PbTiO3/SrSnO3 on PbTiO3(001) by a dielectric-dependent hybrid + spin-orbit coupling => valence band step from the second layer to the first layer 1.858 eV, calculated band gap of the first layer 2.467 eV, calculated band gap of the second layer 4.632 eV
PbTiO3/AgTaO3 interface (substrate: SrTiO3(001)) by a dielectric-dependent hybrid + spin-orbit coupling => valence band step from the second layer to the first layer 0.567 eV, calculated band gap of the first layer 2.410 eV, calculated band gap of the second layer 3.285 eV
LaY0.25Al0.75O3/SrSnO3 interface (substrate: LaGa0.5In0.5O3(001)) by a dielectric-dependent hybrid + spin-orbit coupling => valence band step from the second layer to the first layer 0.689 eV, calculated band gap of the first layer 6.346 eV, calculated band gap of the second layer 4.434 eV
SrSnO3/Pb0.5Sr0.5HfO3 interface (substrate: Pb0.5Sr0.5HfO3(001)) by a dielectric-dependent hybrid + spin-orbit coupling => valence band step from the second layer to the first layer -1.340 eV, calculated band gap of the first layer 4.061 eV, calculated band gap of the second layer 4.271 eV
Ge/ZnSe0.75S0.25 interface (substrate: Ge(110)) by HSE06 + spin-orbit coupling => valence band step from the second layer to the first layer 1.630 eV, calculated band gap of the first layer 0.716 eV, calculated band gap of the second layer 2.370 eV
Zn0.125Cd0.1875Mg0.6875Se/AlSb0.5625P0.4375 interface (substrate: InP(110)) by HSE06 + spin-orbit coupling => valence band step from the second layer to the first layer -1.758 eV, calculated band gap of the first layer 2.863 eV, calculated band gap of the second layer 1.420 eV
β-Ga1.75In0.25O3/β-Ga2O3 interface (substrate: β-Ga2O3(010)) by a dielectric-dependent hybrid + spin-orbit coupling (remark: this method failed a lab check: barrier for holes) => valence band step from the second layer to the first layer -0.043 eV
In0.6875Al0.25Ga0.0625P/Ge0.875Si0.125 interface (substrate: Ge(110)) by HSE06 + spin-orbit coupling => valence band step from the second layer to the first layer -0.938 eV, calculated band gap of the first layer 2.029 eV, calculated band gap of the second layer 0.767 eV
Al0.75Ga0.25As0.25Sb0.75/Al0.25Ga0.75As0.375Sb0.625 interface (substrate: InP(110)) by HSE06 + spin-orbit coupling => valence band step from the second layer to the first layer -0.046 eV, calculated band gap of the first layer 1.021 eV
SrHf0.75Sn0.25O3/PbHfO3 on PbHfO3(001) by a dielectric-dependent hybrid + spin-orbit coupling => valence band step from the second layer to the first layer -1.307 eV, calculated band gap of the first layer 6.537 eV, calculated band gap of the second layer 3.484 eV
PbSnO3/BaSn0.25Zr0.75O3 interface (substrate: BaSn0.25Zr0.75O3(001)) by a dielectric-dependent hybrid + spin-orbit coupling => valence band step from the second layer to the first layer 0.748 eV, calculated band gap of the first layer 2.830 eV, calculated band gap of the second layer 5.434 eV
β-Ga0.75Al1.25O3/β-AlGa0.5In0.5O3 interface (substrate: β-AlIn0.25Ga0.75O3(010)) by a dielectric-dependent hybrid + spin-orbit coupling (remark: this method failed a lab check: barrier for holes) => valence band step from the second layer to the first layer 0.018 eV
SrGeO3/Pb0.5Sr0.5GeO3 interface (substrate: Pb0.5Sr0.5GeO3(001)) by a dielectric-dependent hybrid + spin-orbit coupling => valence band step from the second layer to the first layer -0.841 eV, calculated band gap of the first layer 2.461 eV, calculated band gap of the second layer 1.280 eV
LaGaO3/BaTiO3 interface (substrate: SrTiO3(001)) by a dielectric-dependent hybrid + spin-orbit coupling => valence band step from the second layer to the first layer -0.325 eV, calculated band gap of the first layer 5.777 eV, calculated band gap of the second layer 3.203 eV
β-AlGaO3/β-Ga2O3 interface (substrate: β-Al0.5Ga1.5O3(−201)) by a dielectric-dependent hybrid + spin-orbit coupling (remark: this method failed a lab check: barrier for holes) => valence band step from the second layer to the first layer -0.196 eV
β-AlGaO3/β-Al0.5In0.25Ga1.25O3 on β-AlGaO3(010) by a dielectric-dependent hybrid + spin-orbit coupling (remark: this method failed a lab check: barrier for holes) => valence band step from the second layer to the first layer -0.185 eV
AgNbO3/BiSc0.75Ga0.25O3 interface (substrate: SrTiO3(001)) by a dielectric-dependent hybrid + spin-orbit coupling => valence band step from the second layer to the first layer -0.017 eV, calculated band gap of the first layer 2.178 eV, calculated band gap of the second layer 3.510 eV
PbZr0.75Hf0.25O3/BiScO3 on BiScO3(001) by a dielectric-dependent hybrid + spin-orbit coupling => valence band step from the second layer to the first layer -0.076 eV, calculated band gap of the first layer 2.900 eV, calculated band gap of the second layer 3.488 eV
β-In0.5Al0.5GaO3/β-Ga1.25Al0.75O3 interface (substrate: β-Ga2O3(001)) by a dielectric-dependent hybrid + spin-orbit coupling (remark: this method failed a lab check: barrier for holes) => valence band step from the second layer to the first layer 0.238 eV
AlAs0.125P0.375Sb0.5/Zn0.875Cd0.125S0.5Te0.5 interface (substrate: InP(110)) by HSE06 + spin-orbit coupling => valence band step from the second layer to the first layer 0.473 eV, calculated band gap of the first layer 1.490 eV, calculated band gap of the second layer 1.783 eV
PbGeO3/CaGeO3 interface (substrate: CaGeO3(001)) by a dielectric-dependent hybrid + spin-orbit coupling => valence band step from the second layer to the first layer 1.671 eV, calculated band gap of the first layer 0.974 eV, calculated band gap of the second layer 4.580 eV
β-Al0.5In0.25Ga1.25O3/β-Ga1.25Al0.75O3 interface (substrate: β-Ga2O3(001)) by a dielectric-dependent hybrid + spin-orbit coupling (remark: this method failed a lab check: barrier for holes) => valence band step from the second layer to the first layer 0.103 eV
Sr0.5Pb0.5Zr0.75Hf0.25O3/BaTiO3 interface (substrate: BaTiO3(001)) by a dielectric-dependent hybrid + spin-orbit coupling => valence band step from the second layer to the first layer 0.471 eV, calculated band gap of the first layer 3.957 eV, calculated band gap of the second layer 3.187 eV
Al0.375In0.625P/Hg0.0625Zn0.9375Se0.875Te0.125 interface (substrate: Ge(110)) by HSE06 + spin-orbit coupling => valence band step from the second layer to the first layer 0.040 eV, calculated band gap of the first layer 2.075 eV, calculated band gap of the second layer 1.867 eV
Ga0.8125Al0.1875N/Ga0.9375Al0.0625N interface (substrate: ZnO(0001)) by HSE06 + spin-orbit coupling (remark: this method failed a lab check: barrier for holes) => valence band step from the second layer to the first layer -0.071 eV
SrSn0.25Ti0.75O3/NaTa0.75Sb0.25O3 on SrSn0.25Ti0.75O3(001) by a dielectric-dependent hybrid + spin-orbit coupling => valence band step from the second layer to the first layer 0.514 eV, calculated band gap of the first layer 3.762 eV, calculated band gap of the second layer 4.503 eV
InAs/ZnTe interface (substrate: InAs(110)) by HSE06 + spin-orbit coupling => valence band step from the second layer to the first layer 0.123 eV, calculated band gap of the first layer 0.300 eV, calculated band gap of the second layer 1.990 eV
KNbO3/Bi0.5La0.5ScO3 interface (substrate: KNbO3(001)) by a dielectric-dependent hybrid + spin-orbit coupling => valence band step from the second layer to the first layer -0.748 eV, calculated band gap of the first layer 2.889 eV, calculated band gap of the second layer 3.820 eV
β-AlGa0.75In0.25O3/β-Ga1.75Al0.25O3 interface (substrate: β-AlGa0.75In0.25O3(−201)) by a dielectric-dependent hybrid + spin-orbit coupling (remark: this method failed a lab check: barrier for holes) => valence band step from the second layer to the first layer -0.004 eV
β-AlGa0.75In0.25O3/β-Ga1.5Al0.5O3 interface (substrate: β-Ga2O3(−201)) by a dielectric-dependent hybrid + spin-orbit coupling (remark: this method failed a lab check: barrier for holes) => valence band step from the second layer to the first layer -0.024 eV
SrTiO3/LaGa0.75Y0.25O3 on LaGa0.75Y0.25O3(001) by a dielectric-dependent hybrid + spin-orbit coupling => valence band step from the second layer to the first layer 0.376 eV, calculated band gap of the first layer 3.379 eV, calculated band gap of the second layer 6.266 eV
Ba0.5Sr0.5TiO3/SrTiO3 on Ba0.5Sr0.5TiO3(001) by a dielectric-dependent hybrid + spin-orbit coupling => valence band step from the second layer to the first layer 0.032 eV, calculated band gap of the first layer 3.286 eV, calculated band gap of the second layer 3.413 eV